wurtzite GaN, Cd(Ga)–Li(i) center, charge +1, spin 1/2, about Cs symmetry, nucleus: Ga with 4 N at 1.94 Å, 1.94 Å from the atom with the most spin, mean of 2 alike by r2SCAN on HSE06 geometries → ⁶⁹Ga quadrupole coupling constant 7.51 MHz, site spin magnetisation (Voronoi-cell integration) -0.003 electrons
β-Ga2O3 in C2/m, no. 12, vanadium dopant on a Ga site, charge +1, spin 1/2, on the Ga site with 6 O at a mean 2.00 Å, about Cs symmetry, nucleus: Ga with 4 O at 1.82 to 1.87 Å, 3.32 Å from the atom with the most spin, mean of 2 alike by DD-PBE0 on HSE06 geometries → ⁶⁹Ga quadrupole coupling constant 17.6 MHz, site spin magnetisation (Voronoi-cell integration) 0.004 electrons